DFT results

LaMnSbO6 (Pna21, no. 33) | DFT-r2SCAN | shear modulus of elasticity 93 GPa | elastic modulus 236 GPa
Co2SiO4 (Pnma) | DFT-r2SCAN | highest magnetic moment on any atom 2.57 Bohr magnetons | μ0M 0.24 T | energy by which FM order is favored over the best competing order -10 meV per magnetic atom; vs experiment: ordered moment 3.86 μB (olivine, single crystal, for Co, 2.5 K, Co1 site (0,0,0), total moment, single-crystal neutron diffraction)